At the PBE level, HfTaNbC<sub>3</sub> [I4mm, tetragonal] shows a volume of 11.6 Å³/atom. At the PBE+D3(BJ) level, the (11-20) surface of CuZnSe<sub>2</sub> [R3m, rhombohedral] (film 3.9 angstroms in thickness) shows a density of states within about 0.2 eV of the Fermi level of 0.820 states/eV per atom. At the PBE+D3(BJ) level, a neutral native Hf interstitial (Hf<sub>i</sub>) in HfZrS<sub>2</sub>Se<sub>2</sub> [Pm, monoclinic] (24-atom supercell, elemental reference states) shows a formation energy of -1.50 eV. At the PBE+D3(BJ) level, B substituting for C in LiC6 [P6/mmm] (2.78% B) shows a density of states within about 0.4 eV of the Fermi level of 0.154 states/eV per atom. At the PBE level, W replacing Mo (W<sub>Mo</sub>) in a sheet of moly disulfide (substituted fraction x = 1/12) (remark: doubtful) shows a substitution energy of 0.19 eV. According to revTPSS, Bi replacing Mg (Bi<sub>Mg</sub>) in MgGaAlO<sub>4</sub> [Imma, orthorhombic] (substituted fraction x = 1/4) (remark: doubtful: it includes the strain energy of another functional's geometry) has a substitution energy of 7.24 eV. According to SevenNet-l3i5 (machine-learned potential), Ga replacing Zn (Ga<sub>Zn</sub>) in ScZnInO<sub>4</sub> [R3m, rhombohedral] (substituted fraction x = 1/4) has a substitution energy of -0.31 eV. At the PBE level, C replacing N (C<sub>N</sub>) (site 8 of 8) in SnGeSiN<sub>4</sub> [Pm, monoclinic] (with 6.25% carbon) shows a net spin moment of the cell of 1 μB and a largest spin moment on one atom of 0.373 μB.